{"formula": "S2 Sc5 Se6", "sg": "P21", "xc": "r2SCAN+rVV10", "remark": "the magnetic order is undecided", "net magnetic moment μ [μB per atom]": 0.01}
{"formula": "C1 Ru1 Sn2 Ta3", "sg": "Fd-3m", "xc": "GGA-PBEsol", "net magnetic moment μ [μB per atom]": 0.00}
{"formula": "white P", "sg": "P-1", "xc": "r2SCAN+rVV10", "net magnetic moment μ [μB per atom]": 0.00}
{"formula": "Cs1 Sc4 Se6", "sg": "P2/m", "xc": "r²SCAN", "net magnetic moment μ [μB per atom]": 0.00}